DFT-PBEsol gives an ultrathin sheet of AlBN2 (remark: without LO-TO splitting) a highest optical phonon frequency at Γ of 1280 cm^-1.
MACE-MPA-0 (machine-learned potential) gives ZnSiN2 (R3m) (+1.5% biaxial strain in the (0001) plane, other dimensions held) (remark: without LO-TO splitting) a highest optical phonon frequency at Γ of 944 cm^-1.
DFT-PBE predicts that Ga3PAs2 (P3m1) ((0001) plane strained biaxially by +1.5%, remaining dimensions unchanged) (remark: without LO-TO splitting) has a highest optical phonon frequency at Γ of 334 cm^-1.
vdW-DF-C09 gives cubic cadmium selenide (F-43m) (+3% strain along [001], no Poisson relaxation) (remark: without LO-TO splitting) a highest optical phonon frequency at Γ of 169 cm^-1. In experiments on unstrained CdSe (zincblende, F-43m), the zone-centre TO phonon is 169 cm⁻¹ (300 K).
DFT (r2SCAN) gives rutile NiF2 (P42/mnm) (remark: without LO-TO splitting) a highest optical phonon frequency at Γ of 533 cm^-1.
PET-MAD-S 1.6 (machine-learned potential) predicts that ZnMgO2 (P-3m1) (+2.4% strain along [11-20], no Poisson relaxation) (remark: without LO-TO splitting) has a highest optical phonon frequency at Γ of 653 cm^-1.
PET-MAD-S 1.6 (machine-learned potential) gives Cd2PbS2Se (P3m1) (remark: without LO-TO splitting) a highest optical phonon frequency at Γ of 286 cm^-1.
PET-OMat-S (machine-learned potential) gives Al4AgNi3 (Cmmm) (remark: without LO-TO splitting) a highest optical phonon frequency at Γ of 346 cm^-1.